ordered Sr0.5Ca0.5O (space group P-6m2, hexagonal) (-1% uniaxial strain along [1-100]) was studied in PBEsol (remark: doubtful), where its electron effective mass m* equals 0.73 m_e.
glaserite-type K3NaCr2O8 (+2% uniaxial strain along [0001]) was studied in LDA (remark: doubtful), where its electron effective mass m* equals 4.72 m_e.
Within PBEsol, β-quartz GeO2 (space group P6222) is found to have an electron effective mass m* of 0.42 m_e.
RbAlSiO4 (space group P63, hexagonal) (+3% uniaxial strain along [11-20], other dimensions held) was studied in PBE, where its electron effective mass m* equals 0.46 m_e.
Within r²SCAN+SOC, a sheet of Sn2SbPCl2 (on the lattice of Sn2AsPCl2) (remark: doubtful) is found to have an electron effective mass m* of 0.32 m_e.
Ge4SSe2Te (space group Pm, monoclinic) was studied in PBEsol (remark: doubtful), where its electron effective mass m* equals 0.22 m_e.
Within LAK, Ba2ZrHfO6 (space group P4/mmm, tetragonal) is found to have an electron effective mass m* of 0.49 m_e.
Pb2HfTiO6 (space group Amm2) was studied in PBE (remark: doubtful), where its electron effective mass m* equals 1.14 m_e.
Within vdW-DF-C09, La2YSc3O9 (space group P-3m1, trigonal) is found to have an electron effective mass m* of 0.66 m_e.
CdZnSSe (space group P3m1) (+3% biaxial strain in the (11-20) plane) was studied in PBE, where its electron effective mass m* equals 0.08 m_e.
Within LDA, Sc2InGaO6 (space group R3, rhombohedral) (+1.5% biaxial strain in the (0001) plane) is found to have an electron effective mass m* of 0.44 m_e.
orthorhombic LaYO3 (space group Pnma) was studied in r2SCAN, where its electron effective mass m* equals 2.16 m_e.